Q: What does PBEsol on HSE06 geometries give for a Ni substitutional in diamond cubic elemental silicon (charge -1, spin 1/2, about Cs symmetry, nucleus: Si with 1 Ni at 2.27 Å and 3 Si at 2.35 to 2.39 Å, 2.27 Å from the atom with the most spin, mean of 2 alike) (remark: not the lowest state that a search found; the ground state is unsure; the isotropic part lacks core polarization)?
A: The isotropic ²⁹Si hyperfine coupling a is -84.6 MHz and the axial ²⁹Si hyperfine coupling b (A∥ = a + 2b) is -12.0 MHz.

Task: estimate the r2SCAN on HSE06 geometries result for Si-site Au in β-trisilicon tetranitride (charge 0, spin 1/2, about C1 symmetry, nucleus: Si with 4 N at 1.69 to 1.74 Å, 1.69 Å from the atom with the most spin, the lower in isotropic coupling's size of 2 such) (remark: the ground state is unsure; the isotropic part lacks core polarization).
Answer: isotropic ²⁹Si hyperfine coupling a 11.2 MHz and axial ²⁹Si hyperfine coupling b (A∥ = a + 2b) -1.44 MHz

Q: What does PBEsol on HSE06 geometries give for P on Si's site next to interstitial C in 4H-SiC [P63mc] (4H polytype, charge 0, spin 1/2, on the hexagonal site of Si, about Cs symmetry, nucleus: Si with 5 C at 1.86 to 2.21 Å, 2.21 Å from the atom with the most spin, mean of 2 alike) (remark: the isotropic part lacks core polarization)?
A: The isotropic ²⁹Si hyperfine coupling a is -51.6 MHz and the axial ²⁹Si hyperfine coupling b (A∥ = a + 2b) is -2.65 MHz.